Simulation summary

r2SCAN+rVV10 with HSE06 band edges run on film of orthorhombic NaAlF4(010) on cubic HfO2(110) finished: valence band offset (NaAlF4 relative to HfO2) = -3.78 eV, conduction band offset (NaAlF4 relative to HfO2) = 0.08 eV
r2SCAN+rVV10 with HSE06 band edges run on film of monoclinic AlGa3N4(010) [wurtzite (11-20)] on tetragonal AlGaAs2(100) [zincblende (110)] finished: valence band offset (AlGa3N4 relative to AlGaAs2) = -1.62 eV, conduction band offset (AlGa3N4 relative to AlGaAs2) = 0.36 eV
r2SCAN+rVV10 with HSE06 band edges run on film of orthorhombic YCrO3(100) on SiC(110) [F-43m] finished: valence band offset (YCrO3 relative to SiC) = -1.75 eV, conduction band offset (YCrO3 relative to SiC) = 0.45 eV
r2SCAN+rVV10 with HSE06 band edges run on Fm-3m CeO2(110) on Amm2 BaTiO3(010) finished: valence band offset (CeO2 relative to BaTiO3) = 0.12 eV, conduction band offset (CeO2 relative to BaTiO3) = 0.08 eV